DFT results

A neutral Co-on-Hf antisite in HfFeCo4 (space group F-43m) (24-atom cell, from the pure elements) was studied in PET-OMat-S (machine-learned potential), where its ΔE_f equals 1.96 eV. a (110)-oriented fcc Co surface (11.0 Å film) was studied in MEAM (force field), where its specific surface energy equals 2.09 J/m^2. Measurements on Co (Fm-3m) find a mean surface energy of 1.95 J/m² (solid at melting point).